{"compound": "EuFe2Si2", "space_group": "I4/mmm", "system": "(101) facet, film 10.9 angstroms in thickness", "method": "PBEsol", "surface energy [J/m2]": 2.18}
{"compound": "Au3Cu", "space_group": "Pmmn", "system": "(001) surface, 9.8 Å film", "method": "HSE06", "remark": "doubtful", "density of states within about 0.2 eV of the Fermi level [states/eV per atom]": 0.249}
{"compound": "fcc Co", "system": "(111) facet, film 8.0 angstroms in thickness", "method": "PET-OMat-S (machine-learned potential)", "surface energy [J/m2]": 2.06, "expt.": "Co (Fm-3m): mean surface energy = 2.282 J/m² (high temperature, near melting point)"}
{"compound": "CsRb4I5", "space_group": "Immm", "method": "PET-OMat-S (machine-learned potential)", "bulk modulus [GPa]": 9}
{"compound": "Nb10Si6C", "space_group": "P-31m", "system": "neutral vacancy on the Si sublattice, 34-atom simulation cell", "method": "r2SCAN", "mean outward shift of the defect site's first shell of neighbours [Å]": -0.022, "largest shift of a host atom [Å]": 0.098}
{"compound": "Ag3CuIn8", "space_group": "P422", "system": "neutral Ag self-interstitial, 24-atom simulation cell", "method": "r2SCAN+SOC", "density of states within about 0.4 eV of the Fermi level [states/eV per atom]": 0.324}
{"compound": "β-KSiH3", "system": "Ge substituting for Si, 1-in-8 replacement", "method": "HISS", "calculated widest gap near the Fermi level [eV]": 3.658, "calculated gap between filled and empty levels [eV]": 3.658}
{"compound": "Li2HfCl6", "system": "Br substituting for Cl in a sheet, 1-in-24 replacement", "method": "HSE06", "lattice constant a [Å]": 6.391, "height between the outermost atoms [Å]": 3.022, "mean distance from the doped site to its 3 nearest neighbours [Å]": 2.691, "change in area per atom [%]": 0.458}
{"compound": "MgVI4", "space_group": "R-3m", "system": "Ba substituting for Mg, 1-in-4 replacement", "method": "mBEEF", "net spin moment of the cell [μB]": 12, "largest spin moment on one atom [μB]": 2.739}
{"compound": "CaScGa", "space_group": "P4/nmm", "system": "Ge substituting for Ga, 1-in-8 replacement", "method": "r2SCAN", "substitution energy [eV]": -0.82}
{"compound": "Pt4Cu3Sn", "space_group": "I4/mmm", "system": "(100) surface, 10.0 Å film", "method": "optB88-vdW", "remark": "doubtful", "density of states within about 0.2 eV of the Fermi level [states/eV per atom]": 0.504}
{"compound": "Ti3Ga", "space_group": "Pm-3m", "method": "LDA", "remark": "doubtful: it includes the strain energy of another functional's geometry", "formation energy [eV/atom]": -0.36}
{"compound": "HfSiC2", "space_group": "Pmc21", "system": "(010) facet, film 6.2 angstroms in thickness", "method": "LDA", "ionization potential [eV]": 4.36}
{"compound": "Cd2SSe", "space_group": "Pmmn", "system": "(100) surface, 9.7 Å film", "method": "r2SCAN", "surface energy [J/m2]": 0.72}
{"compound": "CsKO2", "space_group": "C2/c", "system": "Ba substituting for K, 1-in-8 replacement", "method": "HSE06", "remark": "doubtful: it includes the strain energy of another functional's geometry", "substitution energy [eV]": -0.33}
{"compound": "Nb3Si2", "space_group": "P4/mbm", "system": "Bi substituting for Si, 1-in-12 replacement", "method": "HSE06", "substitution energy [eV]": 3.94}